Simulation summary

Formula, Case, Functional, Remark, Result
"N2H4* → NH2NH* + H* step on ruthenium(10-15) carrying 1.2 preadsorbed 1,3-cyclohexadiene (chd) molecules per nm²", "1.69 nm² cell, chd: 1,3-cyclohexadiene", RPBE//rev-vdW-DF2, -, transition-state energy relative to the adsorbed reactant 1.06 eV; activation energy of the reverse reaction from the separately adsorbed products 1.65 eV
CH3CH2I* dissociation to CH3CHI* + H* on I/Mo(110) with 5.3 I atoms/nm², slab area 1.12 × 10⁻¹⁴ cm² per cell, RPBE//rev-vdW-DF2, "the barrier may be too high, as the path starts above the reactants' lowest state; the layer rearranges into a higher form than its reference, and a lower one may exist; the reactant is unbound in this method, so this means little", transition-state energy relative to the adsorbed reactant 1.72 eV
reaction Al(hfac)Cl2* → Al(hfac)Cl* + Cl* on Al/Cu-terminated η2-CuAl(001) (axes b < c < a), hfac: hexafluoroacetylacetonate, optB88-vdW//rev-vdW-DF2, the same calculation in rev-vdW-DF2 missed its lab check, transition-state energy relative to the adsorbed reactant 0.03 eV; TS energy vs. gas-phase reactant -3.39 eV
the reaction Al(CH3)F2* → AlF2* + CH3* on Al-terminated NiAl(100), -, r2SCAN+rVV10//rev-vdW-DF2, the same calculation in rev-vdW-DF2 missed its lab check, transition-state energy relative to the adsorbed reactant 0.67 eV; TS energy vs. gas-phase reactant -2.23 eV
reaction Rh(MeCp)(chd)* → Rh(chd)* + (MeCp)* on Rh(211) precovered with 7.9 NH per nm², "1.78 nm² cell, chd: 1,3-cyclohexadiene", rev-vdW-DF2, this method missed its lab check on clean surfaces' barriers; getting through the layer probably has a higher barrier, transition-state energy relative to the adsorbed reactant 0.77 eV; TS energy vs. gas-phase reactant -0.23 eV
reaction Co(iPr-amd)2* → Co(iPr-amd)* + iPr-amd* on Si-terminated CoSi2(111) precovered with 2.0 N(CH3)2 per nm², "1.49 nm² cell, iPr-amd: N,N'-diisopropylacetamidinate", optB88-vdW//rev-vdW-DF2, "the same calculation in rev-vdW-DF2 missed its lab check on clean surfaces' barriers; a lower path may have been missed; only an estimate, as no saddle converged", transition-state energy relative to the adsorbed reactant 0.63 eV; TS energy vs. gas-phase reactant -1.15 eV
reaction SiH3Cl* → SiH3* + Cl* on Si-terminated C54-TiSi2(111) precovered with 3.9 (Cp) per nm², slab area 1.82 × 10⁻¹⁴ cm² per cell, r2SCAN+rVV10//rev-vdW-DF2, the same calculation in rev-vdW-DF2 missed its lab check on clean surfaces' barriers; the layer has a lower arrangement that the search missed; the surface itself rearranges; DFT didn't follow the whole path, transition-state energy relative to the adsorbed reactant 1.18 eV; TS energy vs. gas-phase reactant 0.77 eV
reaction Si3H8* → SiH3SiH2* + SiH3* on Ni-terminated δ-Ni2Si(100) (axes b < a < c) precovered with 2.9 CH2CHCH2 per nm², slab area 1.05 × 10⁻¹⁴ cm² per cell, rev-vdW-DF2, "this method missed its lab check on clean surfaces' barriers; the layer rearranges into a higher form than its reference, and a lower one may exist; an adsorbate has partly split; it may split as it lands", transition-state energy relative to the adsorbed reactant 0.67 eV